We ran HSEsol on TaSi2C3 [P3m1] (+1% uniaxial strain along [0001]) and found that its density of states within about 0.2 eV of the Fermi level is 0.274 states/eV per atom, its energy relative to the unstrained cell is 1.525 meV/atom and its uniaxial stress, positive in tension is 4.202 GPa.

We ran hybrid DFT (HSE06) on SrIrCuZn [R3m] (-1.5% uniaxial strain along [1-100], other dimensions held) and found that its density of states within about 0.2 eV of the Fermi level is 0.339 states/eV per atom, its mean Fermi velocity is 6.119 10⁵ m/s, its energy relative to the unstrained cell is 2.466 meV/atom and its uniaxial stress, positive in tension is -2.405 GPa.

We ran TM on In1 S1 Te1 [#63] (at 3 GPa) and found that its density of states within about 0.2 eV of the Fermi level is 0.208 states/eV per atom.

We ran OFR2 on Nb1 Pd2 W1 [#47] and found that its density of states within about 0.2 eV of the Fermi level is 0.690 states/eV per atom.

When C4 Hf1 V1 W2 [#139] is calculated with DFT-PBEsol, the density of states within about 0.2 eV of the Fermi level is 0.477 states/eV per atom, the shear modulus (Hill average) is 202.9 GPa, the Young's modulus (Hill average) is 506.8 GPa, the elastic constant C11 is 716.9 GPa, the elastic constant C12 is 136.6 GPa and the elastic constant C13 is 140.1 GPa.

We ran DFT (r2SCAN) on Ag1 In1 S2 [#156] (using the AgInSe2 cell parameters) (remark: doubtful: a control may not isolate what it is meant to, or may not be quite as described) and found that its density of states within about 0.2 eV of the Fermi level is 0.186 states/eV per atom.

When Ge2 La1 [#166] is calculated with rev-vdW-DF2, the density of states within about 0.2 eV of the Fermi level is 0.595 states/eV per atom and the mean Fermi velocity is 4.609 10⁵ m/s.

When TiNbSi [P4/nmm] is calculated with MVS, the density of states within about 0.2 eV of the Fermi level is 0.511 states/eV per atom.

We ran DFT-PBEsol on infinite-layer SrCuO2 and found that its density of states within about 0.2 eV of the Fermi level is 0.179 states/eV per atom, its mean Fermi velocity is 6.707 10⁵ m/s, its Drude plasma energy (mean over directions) is 4.126 eV, its Drude plasma energy (in the basal plane) is 5.045 eV, its resistivity times mean free path, ρλ (mean over directions) is 20.19 10⁻¹⁶ Ω m² and its resistivity times mean free path, ρλ (in the basal plane) is 13.50 10⁻¹⁶ Ω m².

We ran LDA (VWN) on Ir1 V5 [#65] and found that its density of states within about 0.2 eV of the Fermi level is 0.796 states/eV per atom.

We ran DFT (r2SCAN) on C1 Mo1 Zr1 [#157] and found that its density of states within about 0.2 eV of the Fermi level is 0.572 states/eV per atom.

We ran hybrid DFT (HSE06) on Ba1 P2 Pd2 Sr1 [#164] and found that its density of states within about 0.2 eV of the Fermi level is 0.272 states/eV per atom.